First-principles data

chalcopyrite MgSiN2 (I-42d) was studied in DFT-r2SCAN, where its density equals 3.16 g/cm³, its energy relative to competing phases equals 33 meV/atom and its cohesive energy equals 5.33 eV atom⁻¹. Experimentally, MgSiN2 (Pna21) has a density of 3.12 g/cm³ (X-ray density, X-ray powder diffraction). RhRu5 (Cm) was studied in DFT-r2SCAN, where its density equals 12.45 g/cm³, its energy relative to competing phases equals 7 meV/atom, its cohesive energy equals 6.15 eV atom⁻¹ and its Fermi-level density of states equals 0.82 per eV per atom. Within DFT-HSE06, Sb2SiSe4 (R3m) is found to have a calculated minimum vertical gap between the valence and conduction bands of 0.28 eV and a calculated band gap in the presence of spin-orbit coupling of 0.00 eV. a (110)-oriented Al2Mg5Sr surface (Immm) was studied in DFT-r2SCAN, where its surface energy σ equals 0.81 J m-2.